Compound & Case & Theory & Remark & log10 of the reverse reaction rate per site in s⁻¹ at unit coverages and 300 °C \\
\hline
reaction of adsorbed Al(CH$_3$)$_3$Cl with adsorbed MoOCl$_2$ to form adsorbed Al(CH$_3$)$_2$Cl and MoO(CH$_3$)Cl$_2$ on Mo(110) & - & harmonic transition-state theory on RPBE//rev-vdW-DF2 & a bond is so stretched that an adsorbate may be little more than its pieces; close to its periodic image, so may depend on the cell's size; a lower path, on which other bonds change too, may exist; only an estimate, as no saddle converged & -0.7 \\
the reaction RuCl2(CO)2* → RuCl2(CO)* + CO* on Ru(0001) precovered with 5.9 N per nm² & 1.02 nm² cell & harmonic transition-state theory on rev-vdW-DF2 & this method missed its lab check on clean surfaces' barriers; the layer rearranges into a higher form than its reference, and a lower one may exist; the barrier may be too high, as the path starts above the reactants' lowest state; the saddle has no imaginary mode on a rigid slab & 1.2 \\
CNH$_2$(a) → NH$_2$(a) + C(a) on a tetragonal MoSi$_2$(112) slab terminated by Si & - & harmonic transition-state theory on optB88-vdW//rev-vdW-DF2 & the same calculation in rev-vdW-DF2 missed its lab check on barriers; the surface itself rearranges & -0.4 \\